Computed values

r2SCAN+rVV10 gives triclinic Ru3Bi5 (#2) a total magnetic moment per atom of 0.0 μB per atom. DFT (r2SCAN) predicts that triclinic La3CuO5 (#2) has a mean atomic volume of 17 A^3/atom. DFT (r2SCAN) predicts that hexagonal U2FeIr3 (#194) has a ΔH_f of -0.6 eV/atom. r2SCAN+rVV10 gives rhombohedral LiBiSe2 (#166) a modulus of rigidity (G) of 26 GPa and a Young modulus of 64 GPa. DFT (r2SCAN) predicts that CuAu-type NiPt has a calculated density of 16.02 g/cm³, an E_compound − E_competing phases of 69 meV atom⁻¹, an energy of cohesion of 5.23 eV/atom and a N(E_F) of 0.89 per eV per atom. r2SCAN+rVV10 predicts that orthorhombic Pd2Ir2S5 (#60) has a calculated density of 8.19 g/cm³, an E_compound − E_competing phases of 214 meV atom⁻¹, an energy of cohesion of 4.67 eV/atom and a N(E_F) of 0.47 per eV per atom. hybrid DFT (HSE06) predicts that monoclinic MgB2C3 (#15) has a calculated band gap of 1.5 eV. a learned potential, on a structure that it relaxed and DFT didn't gives hexagonal Ni2B (#180) (partner: Zn(0001)) a ML force field W_adh for the interface with Zn(0001) (MLFF-optimised structure, not re-optimised by DFT) of 3.24 J/m². DFT (r2SCAN) gives tetragonal NiZrN2 (#123) a calculated density of 6.86 g/cm³, an energy of cohesion of 5.91 eV/atom and a N(E_F) of 0.237 per eV per atom. DFT (r2SCAN) predicts that CuSbSe (Pmn21) has a bulk elastic modulus of 73 GPa. DFT (r2SCAN) gives Ge3Si (Pmma) a calculated band gap of 0.5 eV. DFT (r2SCAN) gives tetragonal Ca3Zr4As3 (#125) (remark: the magnetic order is undecided) a total magnetic moment per atom of 0.0 μB per atom.